{"formula": "TaW₃Si₃Ge", "sg": "Pmm2", "xc": "PET-MAD-S 1.6 (machine-learned potential)", "lowest optical phonon at the zone centre (negative if imaginary) [cm⁻¹]": 53.97}
{"formula": "beta-gallium selenide", "sg": "P6₃/mmc", "case": "-2.25% (0001) biaxial strain, out-of-plane dimension fixed", "xc": "PBE+D3(BJ)", "lowest optical phonon at the zone centre (negative if imaginary) [cm⁻¹]": 21.02}
{"formula": "cubic boron phosphide", "case": "uniaxial [110] strain of -2%", "xc": "GFN1-xTB (tight binding)", "lowest optical phonon at the zone centre (negative if imaginary) [cm⁻¹]": 785.2}
{"formula": "Y2MnSe4", "sg": "Fd-3m", "xc": "MACE-MPA-0 (machine-learned potential)", "lowest optical phonon at the zone centre (negative if imaginary) [cm⁻¹]": 45.21}